Computed values

ordered Hf<sub>0.25</sub>Ti<sub>0.75</sub>O<sub>2</sub> in Immm
functional: SevenNet-l3i5 (machine-learned potential)
TiO<sub>2</sub>–HfO<sub>2</sub> mixing energy (P42/mnm endmembers as reference): 15.58 meV atom⁻¹